First-principles data

HfSn3S3Se5 (P3m1) was studied in r2SCAN+rVV10, where its absorption edge at α = 10 μm⁻¹ equals 2.111 eV, its reflectivity at 589 nm equals 33.08 %, its 589 nm refractive index equals 3.644, its extinction coefficient at 589 nm equals 0.460, its 193 nm refractive index equals 2.160 and its extinction coefficient at 193 nm equals 2.452.